First-principles data

| formula | case | theory | remark | mean length of the bonds involved in the stretch [angstrom] | bond-parallel Cartesian force constant k∥ between the two bonded atoms [eV/Å²] |
|---|---|---|---|---|---|
| amorphous InGaZnO₄ surface with 6.9 OH groups per nm² | band of the Hf-O stretch of OH bonded to Hf and In (one mode per cell) at the reacting site before the step O-HfCl3* + H2O → O-HfCl2(OH)* + HCl (earlier: HfCl4 binds at O-H and loses Cl as HCl), 1.2 nm² surface cell | r²SCAN+rVV10 | one small patch, and a learned potential made the glass; other bonds also changed, which the equation doesn't show | 2.002 | 13.4 |